Computed values

Calculations on the band of the C-O stretch of CO bonded to Ru (the higher in wavenumber of 2 such; one mode per cell) at the reacting site after the step Ru(chd)(CO)3 → Ru(chd)(CO)2* + CO (chd = 1,3-cyclohexadiene) on (0001) surface of β-Si3N4 bearing 6.0 NH2 and 6.0 NH per square nanometer (lateral cell size 1.5 nm²) with rev-vdW-DF2 (remark: not checked against measurements; the product may have lower forms) yield an infrared intensity (per cell, field normal to the surface) of 1.4 km/mol.

Calculations on an In atom (bonded to 5 O; 3.95 Å from the defect) at an O vacancy (charge +2; the missing O was bonded to 2 In, 1 Ga and 1 Zn; nearest metals Zn at 2.3 Å, Ga at 2.3 Å, In at 2.4 Å, In at 2.4 Å and Zn at 3.7 Å) in amorphous InGaZnO4 (cooled at 3 K/ps) with LAK on r2SCAN geometries (remark: such values missed their lab check, which had only other elements; a learned potential made the glass; the sign means little, as η is near 1) yield a quadrupole coupling C_Q of ¹¹⁵In of 205 MHz.

Calculations on a single Hf atom adsorbed on monolayer MoSe2 with transition-state theory on rev-vdW-DF2 (remark: the same calculation in r2SCAN+rVV10 missed its lab check on barriers; the adatom is metastable, as it's lower once it enters or rearranges the surface; assumes that the spin changes freely along the path; functionals disagree on its spin; the prefactor is assumed, and may be tenfold off) yield a rate per path of hopping in the easiest direction (25 °C) of 8300 s⁻¹, a rate per path of hopping in the easiest direction (100 °C) of 630000 s⁻¹, a rate per path of hopping in the easiest direction (250 °C) of 9.5e+07 s⁻¹ and a rate per path of hopping in the easiest direction (400 °C) of 1.6e+09 s⁻¹.

With r2SCAN+rVV10, we obtain for a loss peak (mostly the O-H stretch of hydrogen-bonded OH bonded to Si) in the infrared difference spectrum (after less before, reacting groups only, field normal to the surface, 20 cm-1 line width) of the step O-H* + (O)2Hf(NEtMe)2* → (O)3Hf(NEtMe)* + HNEtMe (earlier: Hf(NEtMe)4 binds at O-H and loses NEtMe as HNEtMe, then the grafted group loses NEtMe as HNEtMe to another O-H) on amorphous SiO2 surface model (OH coverage = 4.1 nm⁻²) (lateral cell size 1.5 nm²) (remark: such values missed their lab check in r2SCAN+rVV10; one small patch, and a learned potential made the glass; the product may have lower forms) a harmonic wavenumber of 3602 cm-1.

Calculations on the band of the in-plane vibration of H bonded to three Mo (mixed with the up-and-down vibration of H bonded to three Mo; the higher in wavenumber of 2 such; one mode per cell) at the reacting site before the step C5H5* + H* → CpH (earlier: CpH dissociates at a bond to H) on adsorbate-free Mo(110) (lateral cell size 1.1 nm²) with rev-vdW-DF2 (remark: such values missed their lab check in r2SCAN+rVV10) yield a harmonic wavenumber of 821 cm-1.

With LDA, we obtain for polar o-HfO2 with 12.5% of the cations replaced by Ce (film orientation (001), biaxial strain -2%, one Hf28Ce4O64 SQS, switching path: uniform, via tetragonal) (remark: the same calculation in r2SCAN+rVV10 missed its lab check; real films switch at far lower fields) an intrinsic coercive field from the path's steepest slope (forward) of 12.4 MV/cm and an intrinsic coercive field from the path's steepest slope (backward) of 11.5 MV/cm.

Calculations on the removal of one surface atom as AlF3(g) on restructured a-Al2O3 with F after substituting 2 F for each of 5.4 O atoms per nm² (lateral cell area of 1.11 nm²) with rev-vdW-DF2//r2SCAN+rVV10 (remark: not checked against measurements; a rebuilt layer, which a real surface needn't reach; an upper bound; one patch of a glass that a learned potential made) yield a removal energy (at the easiest site found, with any ligands taken from the surface) of 3.43 eV.

With HISS, we obtain for Cl on O's site in amorphous In-Zn oxide (In:Zn = 1:3) (remark: a learned potential made the glass; not checked against measurements; some of the neutral vacancies are shallow in r2SCAN, and may ionise in a larger cell) a standard deviation over sites of the Fermi level, counted upwards from the conduction band minimum, at which the ion takes two electrons and parts into a neutral O vacancy and a distant ion (charge +1) of 0.36 eV.

With DD-RSH-CAM, we obtain for interstitial Ag in alpha-Ga2O3 [R-3c] (remark: a lower state may be missing; the carriers may be the host's own; a charge may not be stable; the guest may have taken a host atom's site; this method missed its lab check) a highest stable charge of 5 e.

Calculations on Cd on Ga's site in GaAlSb2 [P-4m2] (an ordered alloy, in the growth that favours it most, with chemical potentials relative to the elements of 0 eV for Cd and -0.25 eV for Ga) with r2SCAN+rVV10 with HSE06 band edges + a hydrogenic model with r2SCAN's band mass (remark: not checked against measurements) yield a formation energy with Fermi level at valence band top (charge 0) of 0.81 eV.

With HSE06, we obtain for interstitial H in zinc-blende ZnSe [F-43m] (net spin 0 μB at charge +1 and 1 μB at charge 0) (remark: a lower electronic state was found; one charge is never the lowest (negative U); one vibration describes it poorly; from an extrapolated curve; such values missed their lab check) a Huang Rhys factor (charge 0, from the geometry of charge +1) of 58.

Calculations on gaseous Ru(CH3)2Cl2 with ωB97M-V//ωB97X-D3(BJ) yield a ground-state spin multiplicity of 3.

With r2SCAN+rVV10 on r2SCAN geometries, we obtain for interstitial Ir in amorphous La2Si2O7 (ground-state site in each structural model, averaged over models) (remark: not checked against measurements; a learned potential made the glass) a transition level above valence band (+3/+2) of 1.21 eV, a transition level above valence band (+2/+1) of 1.84 eV, a transition level above valence band (+1/0) of 2.69 eV and a transition level above valence band (0/-1) of 2.98 eV.

With r2SCAN, we obtain for O diffusion along the Σ11 (332)[1-10] symmetric tilt grain boundary in fcc Cu (remark: this method missed its lab check) a migration barrier of the interstitial O (along [1-10]) of 0.28 eV and a migration barrier of the interstitial O (along [11-3]) of 1.24 eV.

With B3LYP-D4/C-PCM, we obtain for the first intermediate in the aqueous cleavage of the Si-O bond of Si(OSiH3)2(OH)-OH (a cluster model of SiO2) by F⁻ with NH4⁺ (3 further explicit waters, etchant at 1 mol/L, its parts already together, associative path; at this point: adduct) a Si-O distance (bond to the leaving group) of 1.675 Å, a Si-F distance (new bond) of 1.750 Å and an angle between the new bond and the bond to the leaving group of 87 degrees.

With RPBE on rescaled r2SCAN geometries, we obtain for a freestanding [2-1-10]-oriented nanowire, 0.45 nm in diameter, of Re [P63/mmc] (3 atoms in one repeat length) (remark: functionals differ widely on its moments) a largest atomic magnetic moment of 0.00 μB.